xenotime-type ScPO4, +1.6% uniaxial strain along [100]; DFT-HSE06; calculated minimum vertical band gap: 6.928 eV
CoTi2Te4 in C2/m; PET-OMat-S (machine-learned potential); enthalpy of formation: -0.54 eV atom⁻¹
Ag3Pd5 in C2/m, C2/m order with 46% unlike pairs; vdW-DF3-opt2 (remark: doubtful: it includes the strain energy of another functional's geometry); energy relative to the ordered Imm2 structure: -9.026 meV per atom
Zr4NiGaN2 in P-6m2; SOGGA; cell volume per atom: 15.0 A^3/atom